We ran HSE06 on Sr$_2$Nb$_2$O$_7$ (strontium pyroniobate) in C2/m, No. 12 and found that its lattice parameter a is 6.942 Å, its b is 10.26 Å, its lattice constant c is 5.615 Å, its volumetric mass density is 4.018 g/cm3, its mean NN distance is 1.956 Å and its cell angle beta (conventional cell) is 102.1 °. When Sr2Nb2O7 (Cmc21) is measured, the density is 5.1 g/cm³ (X-ray density).

We ran r²SCAN on Hf2 N4 Ti3 in P-3m1, No. 164 and found that its lattice parameter a is 3.098 Å and its lattice constant c is 12.42 Å.

We ran PBEsol on Ag2 Ba5 Sn1 in Fmmm, No. 69 and found that its lattice parameter a is 12.56 Å, its b is 12.57 Å and its lattice constant c is 15.58 Å.

When a substitutional indium impurity at the germanium site in Ge2 N2 O1 in Cmc2$_1$, No. 36 (1 out of 16) is calculated with r²SCAN, the lattice parameter a is 9.450 Å, the b is 5.795 Å, the lattice constant c is 5.164 Å, the ⟨d⟩ from the doped site to its 4 NNs is 2.067 Å and the ΔV$_{atom}$/V$_{atom}$ is 2.425 %.

We ran r²SCAN on Pt substituting for Co in Nb2CoSi2 in C2/m (1 in 6) and found that its lattice parameter a is 9.763 Å, its b is 3.677 Å, its lattice constant c is 9.121 Å, its ⟨d⟩ from the doped site to its 4 NNs is 2.350 Å and its ΔV$_{atom}$/V$_{atom}$ is 1.661 %.

When Co2 Fe1 in P2$_1$/m, No. 11 is calculated with PBEsol, the lattice parameter a is 2.434 Å, the b is 3.915 Å, the lattice constant c is 6.449 Å, the volumetric mass density is 9.560 g/cm3, the mean NN distance is 2.408 Å and the mean nearest-neighbour (NN) distance of iron for a coordination number of 12 is 2.424 Å.

We ran r²SCAN on a substitutional oxygen impurity at the nitrogen site in N1 Zr4 in Pm-3m, No. 221 (1 out of 8) and found that its lattice parameter a is 4.562 Å, its ⟨d⟩ from the doped site to its 6 NNs is 2.305 Å and its ΔV$_{atom}$/V$_{atom}$ is -0.153 %.

We ran r²SCAN on a substitutional vanadium impurity at the zirconium site in In1 Ni1 Ru1 Zr1 in F-43m, No. 216 (1 out of 8) and found that its lattice parameter a is 6.350 Å, its ⟨d⟩ from the doped site to its 8 NNs is 2.639 Å and its ΔV$_{atom}$/V$_{atom}$ is -1.484 %.

When Bi1 Ga2 Sn2 in I4/mmm, No. 139 is calculated with r²SCAN, the lattice parameter a is 3.922 Å, the lattice constant c is 16.33 Å, the volumetric mass density is 7.748 g/cm3, the mean NN distance is 2.958 Å and the smallest interatomic separation is 2.773 Å.

When a substitutional vanadium impurity at the magnesium site in orthorhombic magnesium germanium nitride (1 out of 8) is calculated with HSE06, the lattice parameter a is 5.480 Å, the b is 6.665 Å, the lattice constant c is 5.141 Å, the ⟨d⟩ from the doped site to its 4 NNs is 2.128 Å and the ΔV$_{atom}$/V$_{atom}$ is 0.355 %.

We ran r²SCAN on a substitutional germanium impurity at the scandium site in thortveitite (scandium pyrosilicate) in C2/m, No. 12 (1 out of 6) and found that its lattice parameter a is 6.536 Å, its b is 8.499 Å, its lattice constant c is 4.670 Å, its ⟨d⟩ from the doped site to its 6 NNs is 2.118 Å and its ΔV$_{atom}$/V$_{atom}$ is -0.461 %.

When a substitutional iron impurity at the copper site (site 2 of 3) in Al1 Ca2 Cu4 Ge3 in C222, No. 21 (1 out of 12) is calculated with r²SCAN, the lattice parameter a is 5.723 Å, the b is 5.710 Å, the lattice constant c is 10.48 Å, the ⟨d⟩ from the doped site to its 4 NNs is 2.416 Å and the ΔV$_{atom}$/V$_{atom}$ is 0.199 %.

We ran PBEsol on Co1 Rh1 Sn1 Zn1 in F-43m, No. 216 and found that its lattice parameter a is 6.065 Å, its volumetric mass density is 10.30 g/cm3, its mean NN distance is 2.626 Å and its smallest interatomic separation is 2.626 Å.

We ran r²SCAN on Y2Sc3In3N8 in P-4m2 and found that its lattice parameter a is 4.676 Å and its lattice constant c is 9.314 Å.

When a substitutional phosphorus impurity at the nitrogen site (site 3 of 4) in C1 N4 V2 W3 in Amm2, No. 38 (1 out of 20) is calculated with r²SCAN, the lattice parameter a is 2.790 Å, the b is 2.858 Å, the lattice constant c is 24.53 Å, the ⟨d⟩ from the doped site to its 6 NNs is 2.257 Å and the ΔV$_{atom}$/V$_{atom}$ is 1.729 %.

We ran r²SCAN on ordered In$_{0.5}$Ga$_{0.25}$Al$_{0.25}$Te in I-42m, No. 121 and found that its lattice parameter a is 8.580 Å and its lattice constant c is 6.768 Å.

We ran r²SCAN on In7 P4 Sb3 in P1, No. 1 and found that its lattice parameter a is 4.371 Å, its b is 9.770 Å and its lattice constant c is 10.67 Å.

We ran PBEsol on ZrCo2Al in Fm-3m and found that its lattice parameter a is 5.995 Å. When it is measured, a = 6.081 Å (L2_1 (Heusler)).

When LuTaO$_4$ (lutetium orthotantalate) in C2/m, No. 12 is calculated with HSE06, the lattice parameter a is 13.33 Å, the b is 3.948 Å, the lattice constant c is 7.034 Å, the volumetric mass density is 7.867 g/cm3, the mean NN distance is 1.957 Å and the cell angle beta (conventional cell) is 106.7 °. In the lab, LuTaO4 (phase not stated) shows a density of 9.75 g/cm³.

We ran r²SCAN on a substitutional phosphorus impurity at the vanadium site in mcbirneyite (copper(II) orthovanadate) (1 out of 4) and found that its lattice parameter a is 5.037 Å, its b is 5.409 Å, its lattice constant c is 6.403 Å, its ⟨d⟩ from the doped site to its 4 NNs is 1.550 Å and its ΔV$_{atom}$/V$_{atom}$ is -2.096 %.

When a substitutional aluminum impurity at the indium site in In1 Pt4 Sr1 in F-43m, No. 216 (1 out of 4) is calculated with r²SCAN, the lattice parameter a is 7.684 Å, the ⟨d⟩ from the doped site to its 16 NNs is 3.271 Å and the ΔV$_{atom}$/V$_{atom}$ is -0.356 %.

We ran r²SCAN on a substitutional antimony impurity at the tin site in ordered CaSn$_{0.5}$Ge$_{0.5}$Te$_2$ in P2/m, No. 10 (1 out of 4) and found that its lattice parameter a is 7.822 Å, its b is 4.431 Å, its lattice constant c is 7.777 Å, its ⟨d⟩ from the doped site to its 6 NNs is 3.166 Å and its ΔV$_{atom}$/V$_{atom}$ is 0.534 %.

We ran r²SCAN on a substitutional gallium impurity at the silicon site (next to 3 C and 1 Si) in C1 Ge2 Si1 in R3m, No. 160 (Ga doping level: 25%) and found that its lattice parameter a is 3.582 Å, its lattice constant c is 36.76 Å, its ⟨d⟩ from the doped site to its 4 NNs is 2.255 Å and its ΔV$_{atom}$/V$_{atom}$ is 1.999 %.

We ran r²SCAN on La3 Pt2 Rh1 Sn3 in P-62m, No. 189 and found that its lattice parameter a is 7.651 Å, its lattice constant c is 4.192 Å, its volumetric mass density is 9.890 g/cm3, its mean NN distance is 2.939 Å and its smallest interatomic separation is 2.800 Å.

We ran r2SCAN+rVV10 on a substitutional antimony impurity at the selenium site in plumboselite (Pb$_3$SeO$_5$) (1 out of 4) and found that its lattice parameter a is 10.66 Å, its b is 10.66 Å, its lattice constant c is 5.719 Å, its ⟨d⟩ from the doped site to its 3 NNs is 1.904 Å and its ΔV$_{atom}$/V$_{atom}$ is 1.341 %.

We ran r²SCAN on a substitutional oxygen impurity at the nitrogen site (site 4 of 4) in N2 Sc1 Y1 in Cmmm, No. 65 (1 out of 24) and found that its lattice parameter a is 4.724 Å, its b is 14.07 Å, its lattice constant c is 4.714 Å, its ⟨d⟩ from the doped site to its 6 NNs is 2.401 Å and its ΔV$_{atom}$/V$_{atom}$ is -0.268 %.

When Mg substituting for Hf in HfO2 in Pca21 (1 in 8) is calculated with r²SCAN, the lattice parameter a is 5.159 Å, the b is 5.036 Å, the lattice constant c is 5.085 Å, the ⟨d⟩ from the doped site to its 7 NNs is 2.177 Å and the ΔV$_{atom}$/V$_{atom}$ is 0.264 %.

We ran r²SCAN on Ba2Pd4SnSb3 in C222 and found that its lattice parameter a is 6.696 Å, its b is 6.711 Å and its lattice constant c is 10.88 Å.

We ran r²SCAN on a substitutional tin impurity at the phosphorus site in hexagonal lanthanum(III) phosphate (1 out of 6) and found that its lattice parameter a is 7.261 Å, its lattice constant c is 6.648 Å, its ⟨d⟩ from the doped site to its 4 NNs is 1.930 Å and its ΔV$_{atom}$/V$_{atom}$ is 3.608 %.

When Sr2CdTeO6 in C2/m is calculated with r²SCAN, the lattice parameter a is 9.961 Å, the b is 5.755 Å and the lattice constant c is 5.857 Å.

When a substitutional manganese impurity at the iron site (4-fold site) in Cu1 Fe4 Ni1 O8 in C2/m, No. 12 (Mn doping level: 12.5%) is calculated with r²SCAN (remark: doubtful), the lattice parameter a is 10.23 Å, the b is 5.945 Å, the lattice constant c is 5.915 Å, the ⟨d⟩ from the doped site to its 4 NNs is 1.933 Å and the ΔV$_{atom}$/V$_{atom}$ is -0.136 %.

We ran HSE06 on a substitutional antimony impurity at the bismuth site in Bi1 Li1 O6 Sc2 in R3, No. 146 (Sb doping level: 14.3%) and found that its lattice parameter a is 5.348 Å, its lattice constant c is 14.53 Å, its ⟨d⟩ from the doped site to its 6 NNs is 1.994 Å and its ΔV$_{atom}$/V$_{atom}$ is -0.696 %.